{"formula": "V3C", "sg": "P6322", "case": "(11-21) surface", "xc": "r²SCAN", "surface energy [J/m2]": 2.84}
{"formula": "HfZr₄C₄(312̄) surface", "sg": "C2/m, no. 12", "xc": "r²SCAN", "surface energy [J/m2]": 1.82}
{"formula": "V₈MoTc₂(132) surface", "sg": "C2/m, no. 12", "xc": "r²SCAN", "surface energy [J/m2]": 3.20}
{"formula": "Hf₅AgSn₃(112̄2) surface", "sg": "P6₃/mcm, no. 193", "xc": "GGA-PBEsol", "surface energy [J/m2]": 1.63}
{"formula": "Ba₁₀GdY₄Cu₁₅O₃₅(001) surface", "sg": "Pmmm, no. 47", "xc": "r²SCAN", "surface energy [J/m2]": 0.77}
{"formula": "Fe6Ga", "sg": "R-3m", "case": "(10-17) surface", "xc": "r²SCAN", "surface energy [J/m2]": 2.25}
{"formula": "La3Th3Si4", "sg": "Amm2", "case": "(131) surface", "xc": "r²SCAN", "surface energy [J/m2]": 1.10}
{"formula": "CaRh₃B₂(112̄1) surface", "sg": "P6/mmm, no. 191", "xc": "r²SCAN", "surface energy [J/m2]": 1.89}
{"formula": "Rb₂LiSbCl₆(110) surface", "sg": "Fm3̄m, no. 225", "xc": "r²SCAN", "surface energy [J/m2]": 0.17}
{"formula": "Ni2PdP", "sg": "I-4", "case": "(101) surface, no spin", "xc": "r²SCAN", "surface energy [J/m2]": 1.54}
{"formula": "Ni₇Pd(110) surface", "sg": "Fm3̄m, no. 225", "xc": "r²SCAN", "surface energy [J/m2]": 2.26}
{"formula": "Sb₆O₁₃(111) surface", "sg": "Cm, no. 8", "xc": "r2SCAN+rVV10", "remark": "may be polar", "surface energy [J/m2]": 1.20}
{"formula": "Mg₂Ni₇(010) surface", "sg": "C2/m, no. 12", "xc": "GGA-PBEsol", "surface energy [J/m2]": 1.94}
{"formula": "K₆Si₂OS₆(111̄) surface", "sg": "P2₁/c, no. 14", "xc": "r²SCAN", "surface energy [J/m2]": 0.27}
{"formula": "hexagonal antiperovskite Ba3SbN", "sg": "P63/mmc", "case": "(21-30) surface", "xc": "r²SCAN", "remark": "perhaps lowered by a distortion", "surface energy [J/m2]": 0.55}
{"formula": "NiRh₄Si₂(112̄0) surface", "sg": "R3̄m, no. 166", "xc": "r²SCAN", "surface energy [J/m2]": 2.04}